DFT results

* single adatom of W on the Cu(111) substrate capped with one pseudomorphic Ru layer: DFT (PBEsol) (remark: the adatom is metastable, as it's lower once it enters or rearranges the surface; the adatom is partly embedded, or the surface buckles under it; the added element's arrangement is assumed) distance to the closest Ru atom at the energetically most favorable site 2.30 angstrom, h_ad at the global-minimum site (zero at the clean surface's outermost atom) 1.37 angstrom, Bader charge at the most stable site 0.63 e, Hirshfeld spin moment (absolute value) of the adsorbed atom at its global-minimum adsorption site 0.01 Bohr magnetons
* one adsorbed Sb atom on the bare (110) surface of RuAl: rev-vdW-DF2 distance to the closest Ru atom at the energetically most favorable site 2.57 angstrom, h_ad at the global-minimum site (zero at the clean surface's outermost atom) 2.08 angstrom, Bader charge at the most stable site 0.05 e, Hirshfeld spin moment (absolute value) of the adsorbed atom at its global-minimum adsorption site 0.00 Bohr magnetons
* a single Au adatom on bare RuO2(110): rev-vdW-DF2 adatom–Ru bond length (shortest) at the lowest-barrier diffusion transition state 2.66 angstrom, adatom z coordinate at the saddle point of the easiest hop, with the clean surface's topmost atom at z = 0 1.15 angstrom, Bader charge at the saddle point of the lowest-barrier hop -0.17 e, adatom spin moment magnitude (Hirshfeld) at the lowest-barrier hopping saddle point 0.01 Bohr magnetons